crystal & symmetry & method & incompressibility [GPa] \\
\hline
CdSiAs2 & P-4m2 & r2SCAN+rVV10 & 69 \\